{"compound": "amorphous SiO2 surface at a coverage of 4.1 OH per nm²", "system": "C atom (in C12H34N4Zr; bonded to 3 H and C; 1.3 Å above the adsorbate-free surface's top heavy atom; one of 3 alike) of reacted Zr(NEtMe)4 (turned into C12H34N4Zr (with H2 from the slab, on O)), at a coverage of 0.69/nm²", "method": "PBEsol ΔSCF on r²SCAN+rVV10 geometries", "remark": "not checked against measurements; one small patch, and a learned potential made the glass; the surface is metastable, as it has a lower form; other products may be lower", "core-level C 1s binding-energy shift (relative to C bonded to 3 H and C in gaseous Zr(NEtMe)4) [eV]": 0.46}
{"compound": "hydroxylated monoclinic HfO2(-111), with 2.3 terminal OH and 2.3 bridging OH per nm²", "system": "C atom (in C5HF6O2; bonded to H and 2 C) of reacted hexafluoroacetylacetone (enol) (split into C5HF6O2 (on Hf) and H (on O)), coverage 0.76 per nm²", "method": "PBEsol ΔSCF on r²SCAN+rVV10 geometries", "remark": "not checked against measurements; other products may be lower", "C 1s BE shift from C bonded to H and 2 C in Hhfac vapor [eV]": -1.71}
{"compound": "Ru(0001) with a quarter monolayer of atomic oxygen adsorbed at hcp hollows in a (2×2) arrangement", "system": "C atom (bonded to 3 H and N; C-N 1.42 Å; one of 2 alike) of intact adsorbed ZrCp(NMe2)3, at a coverage of 0.99/nm²", "method": "RPBE ΔSCF on r²SCAN+rVV10 geometries", "remark": "not checked against measurements", "C 1s core-level shift (CLS) referenced to C bonded to 3 H and N in a free ZrCp(NMe2)3 molecule, with the adsorbate-free substrate's work function added [eV]": -0.77}
{"compound": "hydroxyl-covered (0001) face of alpha-Al2O3 bearing 15.3 bridged OH groups per square nanometre", "system": "C atom (in C4H12NSi; bonded to 2 H, N and C; one of 2 alike) of the adsorbed product of the step O-H* + SiH2(NEt2)2 → O-SiH2(NEt2)* + HNEt2, at a coverage of 0.73/nm²", "method": "r²SCAN ΔSCF on r²SCAN+rVV10 geometries", "remark": "not checked against measurements; the product may have lower forms", "core-level C 1s binding-energy shift (relative to C bonded to 2 H, N and C in gaseous SiH2(NEt2)2) [eV]": -1.05, "initial-state part of the C 1s shift (relative to C bonded to 2 H, N and C in gaseous SiH2(NEt2)2) [eV]": -0.28, "final-state (screening) part of the C 1s shift (relative to C bonded to 2 H, N and C in gaseous SiH2(NEt2)2) [eV]": -0.77}
{"compound": "0.5 ML O(3-fold hollow)/Mo(110)-(2×1)", "system": "C atom (in C6H18N3Ti; bonded to 3 H and N; one of 6 alike) of the adsorbed product of the step Ti(NMe2)4 → Ti(NMe2)3* + NMe2*, at a coverage of 0.89/nm²", "method": "r²SCAN ΔSCF on r²SCAN+rVV10 geometries", "remark": "not checked against measurements; the product may have lower forms", "XPS chemical shift of C 1s relative to carbon bonded to 3 H and N in gaseous tetrakis(dimethylamido)titanium, corrected by adding the adsorbate-free substrate's work function [eV]": -0.40, "initial-state part of the C 1s shift (relative to C bonded to 3 H and N in gaseous Ti(NMe2)4, after adding the adsorbate-free surface's work function) [eV]": 1.27, "final-state (screening) part of the C 1s shift (relative to C bonded to 3 H and N in gaseous Ti(NMe2)4, after adding the adsorbate-free surface's work function) [eV]": -1.67}
{"compound": "bare Si(100) p(2×2) surface with tilted dimers", "system": "C atom (bonded to H and 2 C, and to Si of the surface; one of 2 alike) of intact adsorbed aniline, at a coverage of 0.85/nm²", "method": "PBEsol ΔSCF on r²SCAN+rVV10 geometries", "remark": "not checked against measurements", "core-level C 1s binding-energy shift (relative to C bonded to H and 2 C in gaseous aniline, 1.39 and 1.39 Å from its heavy neighbours) [eV]": -0.33}